We ran ωB97M-V/SMD//B3LYP-D4 with no outer waters on aqueous [Cu(C3H3NS)(H2O)5]²⁺ (octahedral, doublet, ligand bound by 1 ring N; ligand, in any protonation state: thiazole) and found that its Wiberg bond index between Cu and the ring N of the ligand is 0.26, its lowest Cu–OH2 Wiberg bond index is 0.07 and its maximum copper–water bond order (Wiberg) is 0.17.
We ran ωB97M-V/SMD//B3LYP-D4 with no outer waters on aqueous [Cu(C3H4N2)(OH)] (linear, singlet, ligand bound by 1 ring N, protonated at ring N; ligand, in any protonation state: imidazole) and found that its Wiberg bond index between Cu and the ring N of the ligand is 0.28 and its Wiberg index for the copper–hydroxide bond is 0.30.
When the neutral complex [Cu(C2H4N4)(OH)] in water (linear, singlet, ligand bound by 1 ring N, protonated at ring N; ligand, in any protonation state: 3-amino-1,2,4-triazole) is calculated with ωB97M-V/SMD//B3LYP-D4 with no outer waters, the Wiberg bond index between Cu and the ring N of the ligand is 0.28 and the Wiberg index for the copper–hydroxide bond is 0.30.